First-principles data

Crystal, Case, Theory, Remark, Lattice parameter a [Å], Unit cell parameter b [Å], Lattice parameter c [Å], V/Z [Å³], "max(abs(α − 90°), abs(β − 90°), abs(γ − 90°)) [°]"
rutile TiO2 with 2 Al for Ti and 1 O vacancy in 16 formula units, "lowest arrangement found, (101) film at +2% biaxial strain, space group P1, the ideal rutile cell's axes", DFT (LDA), not checked against measurements; the rutile cell can't hold a distortion that may lower it; for one orientation of the dopants, 4.585, 4.627, 2.899, 30.73, 1.7